Simulation summary

Calculations on tetragonal Ta-Au-Mg compound Ta2AuMg (P4/mmm) with DFT-LDA yield an average DOS within approximately ±0.2 eV of the Fermi level of 0.791 states/eV per atom and a Fermi-surface average of vF of 4.344 10⁵ m/s.
Calculations on KLaSTe (R3m) with GGA-PBEsol yield a B0 of 33 GPa.
With r²SCAN, we obtain for CaZrSb (P4/nmm) a phonon-induced electrical resistivity parallel to the basal plane at 300 K of 17.84 micro-ohm cm, a phonon resistivity ρph parallel to c at T = 300 K of 427.2 micro-ohm cm, an electron-phonon coupling strength λ of 0.158 and an average distance an electron travels between collisions at 300 K of 19.02 nm.
With r²SCAN+D3(BJ)-ATM, we obtain for trigonal rubidium lithium zirconium fluoride (RbLiZrF6) (P312) a lowest zone-center optical phonon frequency (negative if imaginary) of 66.13 cm^-1, an ε∞ (isotropic average) of 1.961, a directionally averaged long-wavelength refractive index of 1.401 and a birefringence (ne − no) of -0.019.
With HSE, we obtain for CrB (Cmcm) (+1.5% shear strain between [001] and [010]) a lowest zone-center optical phonon frequency (negative if imaginary) of 280.3 cm^-1.
With PET-OMat-S (machine-learned potential), we obtain for trigonal Ga3NPAs (P3m1) a lowest zone-center optical phonon frequency (negative if imaginary) of 56.42 cm^-1.
With GGA-PBEsol, we obtain for Ti8Fe2ZnCd (I4/mmm) an average DOS within approximately ±0.4 eV of the Fermi level of 0.810 states/eV per atom.
Calculations on rhombohedral barium scandium oxide (Ba3Sc4O9) (R-3) (biaxial ε∥ = +4.5%, (11-20) plane) with GGA-PBEsol yield a strain energy of 44.34 meV atom⁻¹ and a mean in-plane stress (negative in compression) of 10.41 GPa.
With optB88-vdW, we obtain for orthorhombic Ti4C3Si (Pmm2) a volume per atom of 12.4 Å³ per atom.
With r²SCAN, we obtain for tetragonal BeCdGe2P4 (I-4) a volume per atom of 19.9 Å³ per atom.
Calculations on monoclinic Mo-W-Ru-Ni compound MoW2Ru3Ni6 (C2/m) with GAM yield an average DOS within approximately ±0.4 eV of the Fermi level of 0.853 states/eV per atom and a ΔH_mix relative to WRuNi2 (P4/mmm) and MoRuNi2 (P4/mmm) of -0.482 meV atom⁻¹.
Calculations on ZrNbCN (Pmma) with OFR2 yield a volume per atom of 11.6 Å³ per atom.